Simulation summary

With r2SCAN+U, we obtain for Ni5O8 in C2/m (at 300 K) a phonon thermal conductivity of 38 W/m·K, an isotopically pure lattice thermal conductivity of 39 W/m·K, a κ_L at 100 nm grain size of 17 W/m·K, a lattice thermal diffusivity α_L of 12 mm²/s, a volumetric heat capacity at constant volume of 3.05 MJ/(m³ K) and a specific-heat-weighted anharmonic phonon linewidth in percent of frequency of 0.58.
With r2SCAN meta-GGA, we obtain for the lanthanum tin sulfide La2SnS5 in Pbam a percent change in lattice parameter a per 1% change in volume of 0.49, a relative change in lattice constant b (%) for a volume expansion of 1% of 0.33 and a relative change in cell parameter c (%) for a relative volume change of 1% of 0.18.
With r2SCAN meta-GGA, we obtain for Rh2O3 in Pbcn a square root of the per-axis mean-square displacement (MSD) of Rh at 0 K of 0.028 Å and a square root of the per-axis mean-square displacement (MSD) of O at 0 K of 0.047 Å.
Calculations on ordered Mg0.75Cd0.25Te in P-43m with r2SCAN+rVV10 yield an average linear coefficient of thermal expansion (CTE) at 1000 K of 5.5 10⁻⁶/K and an average linear coefficient of thermal expansion (CTE) at 1300 K of 5.6 10⁻⁶/K.
With r2SCAN + spin-orbit coupling, we obtain for free carriers (electrons) in strontium magnesium platinum oxide Sr3MgPtO6 in R-3c (remark: The electrons are so heavy that they may hop rather than move in bands, which the calculation assumes) an absolute Seebeck coefficient S(T = 900 K) at doping level N = 1e+18 cm⁻³ of -880 μV/K, an absolute Seebeck coefficient S(T = 900 K) at doping level N = 1e+19 cm⁻³ of -682 μV/K, an absolute Seebeck coefficient S(T = 900 K) at doping level N = 1e+20 cm⁻³ of -484 μV/K and an absolute Seebeck coefficient S(T = 900 K) at doping level N = 1e+21 cm⁻³ of -284 μV/K.
With r2SCAN+rVV10 and r2SCAN, we obtain for the calcium tin selenide Ca2SnSe3 in Immm a total infrared absorption intensity of 2523 km/mol and a wavenumber of the highest-lying longitudinal polar phonon of 246 cm^-1.
With r2SCAN+rVV10, we obtain for CuScTe2 in R3m an average volume per atom of 26.0 Å3/atom.
With r2SCAN + spin-orbit coupling, we obtain for free carriers (electrons) in scandium gallium sulfide ScGaS3 in Pnma an absolute Seebeck coefficient S(T = 900 K) at doping level N = 1e+18 cm⁻³ of -759 μV/K, an absolute Seebeck coefficient S(T = 900 K) at doping level N = 1e+19 cm⁻³ of -560 μV/K, an absolute Seebeck coefficient S(T = 900 K) at doping level N = 1e+20 cm⁻³ of -362 μV/K and an absolute Seebeck coefficient S(T = 900 K) at doping level N = 1e+21 cm⁻³ of -169 μV/K.
Calculations on tin(IV) selenide in R-3m with r2SCAN + spin-orbit coupling (remark: The undoped crystal's own electrons and holes change the coefficient by 10 μV/K or more up to 10¹⁹ per cm³ at 600 K and up to 10²⁰ at 900 K, and the second set's often at heavier doping and lower temperature too. Those values, of which some even have their sign reversed, hang on the gap, and on giving electrons and holes the same relaxation time. r2SCAN usually makes a gap too narrow. HSE06 gives these bands a gap of 0.95 eV) yield an undoped electrical conductivity over relaxation time at 300 K of 8.5e-05 ×10¹⁸ per Ω m s, an undoped electrical conductivity over relaxation time at 600 K of 0.077 ×10¹⁸ per Ω m s and an undoped electrical conductivity over relaxation time at 900 K of 0.91 ×10¹⁸ per Ω m s.
With HSE06 hybrid DFT, we obtain for cesium tetraphenylborate in I-42m a high-frequency dielectric constant of 2.64, a refractive index n of 1.63, a n_max − n_min of 0.015, a reflectance in the transparent region below the gap of 0.057 and an α_e of 42.7 Å³ per formula unit.
With r2SCAN meta-GGA, we obtain for magnesia in Fm-3m a wavenumber of the highest-lying longitudinal polar phonon of 719 cm^-1. In the lab, it shows a zone-centre LO phonon of 728 cm⁻¹.
Calculations on free carriers (electrons) in lithium ytterbium aluminum fluoride LiYbAlF6 in P-31c with HSE06 + spin-orbit coupling yield a peak thermoelectric power factor per relaxation time at 300 K of 3.0 ×10¹⁰ W/(m K² s), a peak thermoelectric power factor per relaxation time at 600 K of 9.2 ×10¹⁰ W/(m K² s) and a peak thermoelectric power factor per relaxation time at 900 K of 17 ×10¹⁰ W/(m K² s).
With r2SCAN+rVV10, we obtain for Cs2SiSe4 in C2/m (at 300 K) a phonon frequency below which 50% of the heat is carried of 22 cm^-1 and a phonon frequency below which 90% of the heat is carried of 49 cm^-1.
Calculations on p-type transport in SrAg2SiSe2S2 in C2 with HSE06 + spin-orbit coupling yield a peak thermoelectric power factor per relaxation time at 300 K of 2.8 ×10¹⁰ W/(m K² s), a peak thermoelectric power factor per relaxation time at 600 K of 7.6 ×10¹⁰ W/(m K² s) and a peak thermoelectric power factor per relaxation time at 900 K of 14 ×10¹⁰ W/(m K² s).
Calculations on electrons in Cd3BeO4 in Pmn21 with HSE06 + spin-orbit coupling yield an absolute Seebeck coefficient S(T = 600 K) at doping level N = 1e+18 cm⁻³ of -409 μV/K, an absolute Seebeck coefficient S(T = 600 K) at doping level N = 1e+19 cm⁻³ of -218 μV/K and an absolute Seebeck coefficient S(T = 600 K) at doping level N = 1e+20 cm⁻³ of -75 μV/K.
With r2SCAN meta-GGA, we obtain for the tantalum iridium antimonide Ta4Ir5Sb5 in I-4 a mean polar LO phonon energy of 27 meV.